Calculated properties

Within RPBE//rev-vdW-DF2, the surface reaction SiHCl$_{3}$* → SiHCl$_{2}$* + Cl* over IrSi(011), Si-terminated, axes b < a < c, with a preadsorbed Ir density of 19.1 per nm² (slab cell with a surface area of 1.57 nm²) (remark: an adsorbed state may be short-lived; the surface itself rearranges; the saddle is mainly another motion than the bond's breaking) is found to have a reverse activation barrier from the separately adsorbed products of 1.72 eV.

the elementary step SiH$_{2}$I$_{2}$* → SiHI$_{2}$* + H* over Co/Si-terminated CoSi(100) with 20.5 Co adatoms per nm² (slab cell with a surface area of 1.17 nm²) was studied in rev-vdW-DF2 (remark: this method missed its lab check on clean surfaces' barriers; an adsorbed state may be short-lived; the saddle is mainly another motion than the bond's breaking; further bonds break past the saddle), where its reverse activation barrier from the separately adsorbed products equals 1.76 eV.